Simulation summary

Within DFT (r2SCAN), Nb6AlTe in Pm-3 is found to have a K_0 of 172 GPa.
Y2FeIr4Si3 in P-4m2 was studied in DFT (r2SCAN), where its K_0 equals 189 GPa.
Within r²SCAN+rVV10, Rb2TiIBr5 in I4mm is found to have a K_0 of 16 GPa.
Within DFT (r2SCAN), La2Ir4As3P in P-4m2 is found to have a K_0 of 167 GPa.
LaCrZr2N4 in Cmcm was studied in DFT (r2SCAN), where its K_0 equals 196 GPa.
Within DFT (r2SCAN), LaRu2CP in Cmcm is found to have a K_0 of 182 GPa.
Within DFT (r2SCAN), Rh5Ga4Sn in P4/mmm is found to have a K_0 of 197 GPa.
Within r²SCAN+rVV10, AgCdSb in F-43m is found to have a K_0 of 72 GPa.